Relaxed structures from a DFT study of the reaction InCH3(g) → InCH3* (adsorption of a growth species) on clean GaAs(111)A-2×2

They can include metastable forms and reference structures, such as a clean host or a free molecule. Learned potentials proposed many of the starting structures, and made any amorphous part.

A slab (As48CGa45H12In), relaxed in r2SCAN+rVV10 with the first 33 atoms held:
107
Lattice="13.834 0 0 6.917 11.9806 0 0 0 30" pbc="T T F"
H 6.917 0 6
H 3.458 1.997 6
H 10.375 1.997 6
H 13.834 3.994 6
H 3.459 5.99 6
H 10.376 5.99 6
H 6.917 7.987 6
H 10.376 9.984 6
H 17.293 9.984 6
As 0 0 7.53
As 6.917 0 7.53
As 3.458 1.997 7.53
As 10.375 1.997 7.53
As 6.917 3.994 7.53
As 13.834 3.994 7.53
As 3.459 5.99 7.53
As 10.376 5.99 7.53
As 6.917 7.987 7.53
As 13.834 7.987 7.53
As 10.376 9.984 7.53
As 17.293 9.984 7.53
Ga 2.306 0 8.345
Ga 9.223 0 8.345
Ga 5.764 1.997 8.345
Ga 12.681 1.997 8.345
Ga 2.306 3.994 8.345
Ga 9.223 3.994 8.345
Ga 5.764 5.99 8.345
Ga 12.681 5.99 8.345
Ga 9.223 7.987 8.345
Ga 16.14 7.987 8.345
Ga 5.764 9.984 8.345
Ga 12.681 9.984 8.345
As 2.355 0.001 10.792
As 9.222 0.001 10.769
As 5.73 1.948 10.793
As 12.657 2.048 10.797
As 9.282 3.999 10.793
As 16.138 3.994 10.767
As 12.655 5.948 10.792
As 5.741 6.031 10.796
As 9.222 7.989 10.767
As 16.198 7.983 10.793
As 5.738 9.931 10.793
As 12.649 10.031 10.797
Ga 8.055 2.022 11.544
Ga 1.146 1.981 11.572
Ga 4.628 3.991 11.568
Ga 8.064 5.975 11.569
Ga 14.977 6.007 11.563
Ga 11.546 7.985 11.571
Ga 8.059 10.001 11.563
Ga 14.976 9.96 11.552
Ga 18.471 11.979 11.551
Ga 4.601 0 11.728
Ga 11.533 4.002 11.728
Ga 4.616 7.979 11.725
As 11.535 -0.001 14.011
As 1.168 2.012 14.031
As 8.055 2.021 13.999
As 4.587 3.993 14.025
As 8.084 6.011 14.028
As 14.986 5.984 14.016
As 11.508 7.984 14.028
As 8.075 9.981 14.016
As 14.986 9.978 14.013
As 11.541 4.011 14.157
As 4.624 7.965 14.153
As 11.506 11.977 14.157
Ga 0.018 0.001 14.815
Ga 6.937 0.007 14.805
Ga 10.358 1.982 14.806
Ga 6.903 4.018 14.808
Ga 13.825 7.973 14.815
Ga 17.29 9.991 14.822
Ga 13.87 3.995 14.933
Ga 17.267 5.964 14.928
Ga 6.951 7.996 14.927
Ga 10.355 9.953 14.934
Ga 3.451 2.019 14.95
Ga 10.363 6.01 14.95
As 0.046 0.006 17.326
As 6.902 0.008 17.295
As 10.371 2.013 17.295
Ga 12.759 2.157 17.341
As 6.885 4.048 17.316
Ga 5.647 6.189 17.343
As 13.805 7.95 17.327
Ga 12.499 9.993 17.34
As 17.292 9.988 17.328
Ga 2.521 0.006 17.418
As 3.242 2.28 17.45
As 14.179 4.055 17.42
As 3.321 5.679 17.413
Ga 12.57 5.807 17.44
As 7.252 7.948 17.412
As 10.146 9.716 17.42
Ga 5.595 1.997 17.496
Ga 9.307 4.144 17.465
As 10.242 6.322 17.45
Ga 16.225 7.851 17.466
Ga 5.841 9.842 17.5
In 9.21 0.02 18.555
C 9.208 0.011 20.714
H 10.144 0.43 21.08
H 8.375 0.61 21.078
H 16.02 10.969 21.072

A slab (As48CGa45H12In), relaxed in r2SCAN+rVV10 with the first 33 atoms held:
107
Lattice="13.834 0 0 6.917 11.9806 0 0 0 30" pbc="T T F"
H 6.917 0 6
H 3.458 1.997 6
H 10.375 1.997 6
H 13.834 3.994 6
H 3.459 5.99 6
H 10.376 5.99 6
H 6.917 7.987 6
H 10.376 9.984 6
H 17.293 9.984 6
As 0 0 7.53
As 6.917 0 7.53
As 3.458 1.997 7.53
As 10.375 1.997 7.53
As 6.917 3.994 7.53
As 13.834 3.994 7.53
As 3.459 5.99 7.53
As 10.376 5.99 7.53
As 6.917 7.987 7.53
As 13.834 7.987 7.53
As 10.376 9.984 7.53
As 17.293 9.984 7.53
Ga 2.306 0 8.345
Ga 9.223 0 8.345
Ga 5.764 1.997 8.345
Ga 12.681 1.997 8.345
Ga 2.306 3.994 8.345
Ga 9.223 3.994 8.345
Ga 5.764 5.99 8.345
Ga 12.681 5.99 8.345
Ga 9.223 7.987 8.345
Ga 16.14 7.987 8.345
Ga 5.764 9.984 8.345
Ga 12.681 9.984 8.345
As 9.222 0.004 10.765
As 5.736 1.952 10.796
As 12.654 2.047 10.794
As 2.305 3.994 10.765
As 9.274 3.996 10.794
As 12.653 5.945 10.796
As 5.739 6.037 10.796
As 9.223 7.984 10.767
As 16.195 7.991 10.792
As 5.737 9.937 10.796
As 12.654 10.028 10.796
As 9.281 11.973 10.789
Ga 1.148 1.97 11.547
Ga 11.547 0.003 11.56
Ga 8.06 2.016 11.565
Ga 4.629 3.996 11.566
Ga 8.061 5.973 11.573
Ga 14.979 6.011 11.557
Ga 11.545 7.985 11.574
Ga 8.061 9.997 11.564
Ga 14.979 9.971 11.561
Ga 4.614 -0.001 11.722
Ga 11.523 3.997 11.724
Ga 4.611 7.985 11.723
As 11.513 0.004 14.014
As 1.169 1.998 13.992
As 8.073 1.988 14.019
As 4.595 3.998 14.023
As 8.092 6.003 14.026
As 14.993 5.989 14.008
As 11.508 7.981 14.029
As 8.078 9.965 14.018
As 14.994 9.999 14.01
As 4.61 0 14.14
As 11.511 3.999 14.144
As 18.442 7.985 14.143
Ga 6.918 4.002 14.799
Ga 13.853 3.989 14.842
Ga 13.829 7.995 14.799
Ga 6.919 11.978 14.784
Ga 6.942 0 14.922
Ga 3.446 2.02 14.922
Ga 10.359 1.974 14.927
Ga 17.27 5.969 14.928
Ga 6.941 7.979 14.923
Ga 10.365 9.962 14.929
Ga 17.279 10.009 14.916
Ga 10.37 6.014 14.983
As 6.914 3.999 17.3
As 14.103 3.951 17.297
As 13.841 8.005 17.274
As 6.924 11.972 17.286
Ga 2.493 0.012 17.439
As 7.212 0.01 17.409
Ga 5.675 1.847 17.438
As 10.21 1.751 17.42
Ga 12.577 2.114 17.42
As 3.313 2.264 17.412
As 17.132 5.77 17.429
As 7.21 7.983 17.412
Ga 16.312 8.027 17.437
As 10.235 9.743 17.419
Ga 5.681 9.825 17.429
Ga 12.602 10.144 17.447
As 17.16 10.262 17.403
Ga 9.402 4.012 17.46
Ga 5.673 6.143 17.453
As 10.226 6.253 17.454
Ga 12.598 5.874 17.753
In 13.948 5.247 19.964
H 2.631 4.451 20.619
H 15.35 3.102 20.898
C 15.501 4.172 21.049
H 15.486 4.402 22.114

A slab (As48CGa45H12In), relaxed in r2SCAN+rVV10 with the first 33 atoms held:
107
Lattice="13.834 0 0 6.917 11.9806 0 0 0 30" pbc="T T F"
H 6.917 0 6
H 3.458 1.997 6
H 10.375 1.997 6
H 13.834 3.994 6
H 3.459 5.99 6
H 10.376 5.99 6
H 6.917 7.987 6
H 10.376 9.984 6
H 17.293 9.984 6
As 0 0 7.53
As 6.917 0 7.53
As 3.458 1.997 7.53
As 10.375 1.997 7.53
As 6.917 3.994 7.53
As 13.834 3.994 7.53
As 3.459 5.99 7.53
As 10.376 5.99 7.53
As 6.917 7.987 7.53
As 13.834 7.987 7.53
As 10.376 9.984 7.53
As 17.293 9.984 7.53
Ga 2.306 0 8.345
Ga 9.223 0 8.345
Ga 5.764 1.997 8.345
Ga 12.681 1.997 8.345
Ga 2.306 3.994 8.345
Ga 9.223 3.994 8.345
Ga 5.764 5.99 8.345
Ga 12.681 5.99 8.345
Ga 9.223 7.987 8.345
Ga 16.14 7.987 8.345
Ga 5.764 9.984 8.345
Ga 12.681 9.984 8.345
As 2.36 0.001 10.796
As 9.223 0.001 10.765
As 5.734 1.95 10.792
As 12.651 2.046 10.794
As 9.277 3.996 10.796
As 16.137 3.996 10.765
As 12.654 5.946 10.794
As 5.741 6.036 10.796
As 9.225 7.986 10.768
As 16.193 7.99 10.796
As 5.742 9.929 10.789
As 12.653 10.029 10.796
Ga 18.471 11.972 11.547
Ga 8.057 2.014 11.557
Ga 14.975 1.982 11.56
Ga 4.627 3.995 11.56
Ga 8.064 5.975 11.574
Ga 14.976 6.009 11.565
Ga 11.547 7.986 11.573
Ga 8.064 9.999 11.564
Ga 14.976 9.97 11.566
Ga 4.614 0 11.723
Ga 11.528 3.999 11.726
Ga 4.611 7.985 11.722
As 8.07 1.991 14.008
As 14.991 2.012 14.013
As 4.594 3.995 14.009
As 8.086 6.005 14.03
As 14.993 5.983 14.019
As 11.507 7.975 14.026
As 8.082 9.968 14.018
As 14.991 10 14.022
As 18.437 11.968 13.992
As 4.614 0.001 14.143
As 11.531 4.009 14.147
As 4.612 7.987 14.14
Ga 6.914 4 14.796
Ga 13.827 7.991 14.799
Ga 6.919 11.978 14.784
Ga 6.947 0.01 14.927
Ga 3.443 2.021 14.914
Ga 10.371 1.976 14.85
Ga 13.862 3.997 14.928
Ga 3.446 5.968 14.922
Ga 6.942 7.985 14.929
Ga 10.371 9.958 14.923
Ga 17.28 10.007 14.92
Ga 10.359 6.007 14.983
As 10.279 1.748 17.306
As 6.902 3.998 17.272
As 13.833 7.995 17.299
As 6.922 11.973 17.285
As 7.188 0.032 17.428
Ga 5.643 1.869 17.434
Ga 12.631 2.149 17.425
As 3.284 2.253 17.401
As 14.132 4.015 17.42
As 17.137 5.741 17.409
Ga 5.666 6.139 17.446
As 7.197 7.989 17.419
Ga 16.315 7.99 17.437
As 10.233 9.731 17.413
Ga 19.498 9.83 17.439
As 17.137 10.243 17.409
Ga 9.402 11.976 17.429
Ga 12.58 5.847 17.461
As 10.228 6.258 17.455
Ga 12.595 10.142 17.454
Ga 9.377 4.014 17.756
In 9.086 2.529 19.942
H 15.998 11.815 20.319
C 8.962 0.648 21.034
H 7.994 0.566 21.53
H 9.753 0.602 21.784

A slab (As48CGa45H12In), relaxed in r2SCAN+rVV10 with the first 33 atoms held:
107
Lattice="13.834 0 0 6.917 11.9806 0 0 0 30" pbc="T T F"
H 6.917 0 6
H 3.458 1.997 6
H 10.375 1.997 6
H 13.834 3.994 6
H 3.459 5.99 6
H 10.376 5.99 6
H 6.917 7.987 6
H 10.376 9.984 6
H 17.293 9.984 6
As 0 0 7.53
As 6.917 0 7.53
As 3.458 1.997 7.53
As 10.375 1.997 7.53
As 6.917 3.994 7.53
As 13.834 3.994 7.53
As 3.459 5.99 7.53
As 10.376 5.99 7.53
As 6.917 7.987 7.53
As 13.834 7.987 7.53
As 10.376 9.984 7.53
As 17.293 9.984 7.53
Ga 2.306 0 8.345
Ga 9.223 0 8.345
Ga 5.764 1.997 8.345
Ga 12.681 1.997 8.345
Ga 2.306 3.994 8.345
Ga 9.223 3.994 8.345
Ga 5.764 5.99 8.345
Ga 12.681 5.99 8.345
Ga 9.223 7.987 8.345
Ga 16.14 7.987 8.345
Ga 5.764 9.984 8.345
Ga 12.681 9.984 8.345
As 2.359 -0.001 10.796
As 9.225 0.003 10.767
As 5.74 1.951 10.797
As 12.654 2.041 10.794
As 9.277 3.993 10.796
As 16.137 3.993 10.765
As 12.651 5.941 10.794
As 5.734 6.037 10.792
As 9.223 7.988 10.765
As 16.195 7.988 10.796
As 19.57 9.939 10.796
As 12.66 10.039 10.788
Ga 11.554 7.996 11.547
Ga 11.547 0.001 11.573
Ga 1.142 1.979 11.565
Ga 8.064 2.013 11.575
Ga 4.627 3.992 11.561
Ga 8.057 5.974 11.556
Ga 14.975 6.007 11.56
Ga 8.058 9.998 11.566
Ga 14.982 9.97 11.564
Ga 4.612 0.002 11.722
Ga 11.528 3.987 11.726
Ga 4.613 7.988 11.723
As 11.507 0.014 14.026
As 1.16 2.005 14.019
As 8.086 1.984 14.03
As 4.594 3.993 14.009
As 8.069 5.997 14.008
As 14.991 5.976 14.013
As 11.52 8.001 13.992
As 8.074 9.968 14.023
As 14.999 10.001 14.018
As 4.612 0 14.14
As 11.532 3.978 14.146
As 4.614 7.986 14.143
Ga 6.913 3.987 14.797
Ga 10.371 6.011 14.846
Ga 13.835 7.991 14.784
Ga 20.744 11.978 14.799
Ga 6.942 0.002 14.928
Ga 3.447 2.019 14.922
Ga 13.863 3.99 14.928
Ga 17.277 5.966 14.916
Ga 6.947 7.977 14.928
Ga 10.362 9.961 14.922
Ga 17.288 10.01 14.923
Ga 10.359 1.981 14.984
As 13.832 0 17.298
As 6.899 3.997 17.273
As 10.28 6.242 17.3
As 13.838 8.003 17.287
As 7.197 0.003 17.419
Ga 5.668 1.852 17.447
As 3.305 2.247 17.409
As 14.13 3.978 17.419
As 17.115 5.737 17.403
Ga 12.633 5.844 17.424
Ga 5.641 6.123 17.434
As 7.189 7.961 17.43
Ga 16.318 7.994 17.429
As 10.217 9.725 17.412
Ga 12.577 10.144 17.437
As 17.152 10.238 17.412
Ga 9.398 11.978 17.438
As 10.224 1.732 17.457
Ga 12.577 2.144 17.46
Ga 5.68 9.83 17.454
Ga 9.371 3.976 17.756
In 9.159 5.456 19.951
H 9.958 7.956 20.689
H 8.198 7.837 20.87
C 9.146 7.33 21.06
H 9.262 7.158 22.13

A slab (As48CGa45H12In), relaxed in r2SCAN+rVV10 with the first 33 atoms held:
107
Lattice="13.834 0 0 6.917 11.9806 0 0 0 30" pbc="T T F"
H 6.917 0 6
H 3.458 1.997 6
H 10.375 1.997 6
H 13.834 3.994 6
H 3.459 5.99 6
H 10.376 5.99 6
H 6.917 7.987 6
H 10.376 9.984 6
H 17.293 9.984 6
As 0 0 7.53
As 6.917 0 7.53
As 3.458 1.997 7.53
As 10.375 1.997 7.53
As 6.917 3.994 7.53
As 13.834 3.994 7.53
As 3.459 5.99 7.53
As 10.376 5.99 7.53
As 6.917 7.987 7.53
As 13.834 7.987 7.53
As 10.376 9.984 7.53
As 17.293 9.984 7.53
Ga 2.306 0 8.345
Ga 9.223 0 8.345
Ga 5.764 1.997 8.345
Ga 12.681 1.997 8.345
Ga 2.306 3.994 8.345
Ga 9.223 3.994 8.345
Ga 5.764 5.99 8.345
Ga 12.681 5.99 8.345
Ga 9.223 7.987 8.345
Ga 16.14 7.987 8.345
Ga 5.764 9.984 8.345
Ga 12.681 9.984 8.345
As 2.358 0.001 10.796
As 9.224 0 10.765
As 5.737 1.951 10.794
As 12.651 2.046 10.794
As 9.277 3.995 10.796
As 16.136 3.995 10.765
As 12.652 5.944 10.795
As 5.74 6.037 10.796
As 9.224 7.987 10.767
As 16.193 7.988 10.795
As 5.739 9.934 10.791
As 12.654 10.032 10.793
Ga 8.062 2.012 11.561
Ga 14.974 1.981 11.562
Ga 4.627 3.994 11.559
Ga 8.064 5.974 11.57
Ga 14.974 6.008 11.564
Ga 11.549 7.989 11.566
Ga 8.06 9.999 11.564
Ga 14.976 9.969 11.563
Ga 18.468 11.977 11.558
Ga 4.611 0.001 11.72
Ga 11.527 3.996 11.73
Ga 4.611 7.986 11.719
As 11.514 0.001 14.005
As 8.09 1.976 14.013
As 14.989 2.011 14.015
As 4.593 3.995 14.012
As 8.09 6.005 14.027
As 14.991 5.979 14.018
As 11.509 7.982 14.016
As 8.078 9.968 14.019
As 14.994 9.999 14.016
As 4.611 0.002 14.139
As 11.529 3.999 14.148
As 4.611 7.988 14.138
Ga 6.926 3.986 14.756
Ga 13.829 7.991 14.792
Ga 20.747 11.977 14.789
Ga 6.943 0.004 14.921
Ga 3.439 2.02 14.918
Ga 10.376 1.979 14.928
Ga 13.857 3.994 14.932
Ga 17.277 5.971 14.919
Ga 6.94 7.983 14.927
Ga 10.366 9.96 14.92
Ga 17.283 10.01 14.916
Ga 10.372 6.009 14.962
As 6.893 4.003 17.249
As 13.825 0 17.289
As 13.829 8.004 17.292
Ga 2.469 0.001 17.433
As 7.182 0.026 17.416
As 10.236 1.747 17.385
Ga 5.632 1.86 17.423
Ga 12.589 2.149 17.443
As 3.276 2.257 17.406
As 14.114 4.003 17.42
As 17.118 5.747 17.408
Ga 5.642 6.148 17.438
As 10.238 6.283 17.427
As 7.188 7.983 17.42
Ga 16.307 8.001 17.431
As 10.22 9.737 17.409
Ga 19.498 9.834 17.438
Ga 12.581 10.147 17.443
As 17.138 10.247 17.404
Ga 12.588 5.854 17.451
Ga 9.458 4.027 17.75
In 8.181 3.259 19.938
H 6.598 1.124 20.636
H 5.599 2.597 20.666
C 6.567 2.172 20.938
H 6.696 2.239 22.019
